DFT results

1. LaCu2 (P6/mmm, hexagonal): r²SCAN density 7.13 g/cm³, energy above competing phases -32 meV/atom, cohesive energy 4.10 eV/atom, states at Fermi level 0.58 per eV per atom
2. BiPt2O4 (I41/a, tetragonal), V(Bi)×: r²SCAN change of the net moment by a vacancy 0.00 μB
3. ordered TiGe0.75Si0.25 (P21/m, monoclinic), P(i): r²SCAN binding energy of one added P atom -2.58 eV, volume that one added P atom takes up 19.4 Å³, change of the cell's net moment with one P atom added 0.00 μB
4. NaRh4As12 (Im-3, cubic), (100) slab: r²SCAN+rVV10 surface energy 1.08 J/m²
5. NbW4 (C2/m, monoclinic), (001) slab: r²SCAN work function 3.92 eV
6. Ba12PtAu6 (R-3, rhombohedral), (21-31) slab: r²SCAN work function 2.32 eV
7. AgTa2F12 (P-1): HSE06 calculated band gap 3.24 eV
8. CoTeO3 (Pnma, orthorhombic): r²SCAN largest atomic moment 2.54 μB, magnetisation 0.00 T, lead of parallel spins over the best other order -17 meV per magnetic atom
9. Pt5HgP (P4/mmm), (001) surface: r²SCAN work function 5.44 eV
10. LiPdGa2 (Fm-3m, cubic), (111) slab: r²SCAN work function 3.46 eV
11. ordered Ta1.5Nb0.5Co (Imma, orthorhombic): r²SCAN (remark: the magnetic order is undecided) largest atomic moment 1.20 μB, magnetisation 0.00 T, size of the spin polarisation at Fermi level 0.00 %, lead of parallel spins over the best other order 0.0 meV per magnetic atom
12. Y2Ir5B4 (Fmmm, orthorhombic): PBEsol density 13.18 g/cm³, energy above competing phases -6 meV/atom, states at Fermi level 0.31 per eV per atom
13. rutile TiO2 (P42/mnm), ion: H, by: interstitial, directions: 1: HSE06 (on a learned potential's structures, which DFT didn't relax again where its forces were small, with any size correction from that potential's own relaxations, and in HSE06's lattice) migration barrier for interstitial H along the easiest path, by HSE06 0.719 eV
14. CoRu3Ga (Cm, monoclinic): r²SCAN volume 13.2 Å³ per atom
15. Lu2MgSe4 (Pnma, orthorhombic): r²SCAN volume 25.1 Å³ per atom
16. MgHf2N3 (Pnma, orthorhombic), (010) slab: r²SCAN work function 2.16 eV
17. FeSi-type RuSi (P213): r²SCAN energy of formation -0.66 eV per atom [experimental value: RuSi (phase not stated): formation enthalpy = -84.5 kJ/mol (298 K)]
18. Ca2Cu6P5 (I4/mmm): r²SCAN+rVV10 energy of formation -0.56 eV per atom
19. La2Ni (Pnma, orthorhombic): PBEsol net moment 0.00 μB per atom
20. AuSb (Fm-3m, cubic): r²SCAN+rVV10 calculated band gap 0.00 eV
21. Li12BiFe4O3(HPO4)3(PO4)4(OH) (P1, triclinic): r²SCAN+U energy of formation -2.21 eV per atom
22. Y2PtSn (Fm-3m): r²SCAN bulk modulus 90 GPa
23. CaIrO3-type NaMgF3: r²SCAN+rVV10 density 3.22 g/cm³, energy above competing phases 26 meV/atom, cohesive energy 4.64 eV/atom [experimental value: NaMgF3 (orthorhombic perovskite (neighborite), Pnma): density = 3.06 g/cm³]
24. SiSe (Cmc21, orthorhombic): r²SCAN+rVV10 binding energy of a hydrogen-like donor 83.1 meV, orbital radius of a hydrogen-like donor 8.9 Å, static permittivity that screens a point charge 9.9